According to a mean-field microkinetic model on rev-vdW-DF2 (worse than guessing on published processes), the three-step (EtCp)Rh(CO)2/HI/H2 thermal ALD process for Rh on Rh(111) (doses: 10 Pa for 2 s then 100 Pa for 10 s then 100 Pa for 10 s, with 5 s purges) (remark: this model missed its lab check; the model has no sink for the precursor's carbon, so any that stays limits growth; by-products leave only because the model's crowding weakens their binding; self-limited growth) has a net growth per cycle of rhodium at a deposition temperature of 400 °C of 5.1 atoms/nm².